Computed values

r²SCAN run on orthorhombic W2AuPd3 (No. 25), +0.8% uniaxial strain along [001] finished: DOS near EF (about ±0.2 eV) = 0.510 states/eV per atom, energy relative to the unstrained structure = 0.942 meV/atom, σ (uniaxial, tension positive) = 2.421 GPa
PBEsol run on orthorhombic CrIr5 (No. 65) finished: DOS near EF (about ±0.2 eV) = 0.783 states/eV per atom, spin polarization ratio near the Fermi energy = 18.02 %, largest on-site spin moment = 1.135 μB
r2SCAN+rVV10 run on monoclinic Ca2Mg3Pd2 (No. 12) finished: DOS near EF (about ±0.2 eV) = 0.477 states/eV per atom
vdW-DF3-opt1 run on tetragonal NbAg5 (No. 123) finished: DOS near EF (about ±0.2 eV) = 0.527 states/eV per atom
LDA run on tetragonal PdNiCuGa (No. 119) finished: DOS near EF (about ±0.2 eV) = 0.280 states/eV per atom, Fermi velocity averaged over the Fermi surface = 8.367 10⁵ m/s
SG4 run on Ta3Ir4Cu (Pmmm) finished: DOS near EF (about ±0.2 eV) = 0.790 states/eV per atom
PBEsol run on tetragonal Ti4MoCu3 (No. 123) finished: DOS near EF (about ±0.2 eV) = 1.022 states/eV per atom, spin polarization ratio near the Fermi energy = -0.55 %, Voigt–Reuss–Hill shear modulus = 45.20 GPa, Hill Young's modulus EH = 123.1 GPa, elastic tensor component C11 = 201.2 GPa, elastic tensor component C12 = 140.3 GPa
PBEsol run on orthorhombic PtCd3 (No. 47), on the lattice of PtAu3 finished: DOS near EF (about ±0.2 eV) = 0.274 states/eV per atom, Fermi velocity averaged over the Fermi surface = 10.63 10⁵ m/s, intraband plasma frequency ωp (isotropic average) = 7.724 eV, direction-averaged resistivity scaling figure of merit (ρ0λ) = 10.20 10⁻¹⁶ Ω m²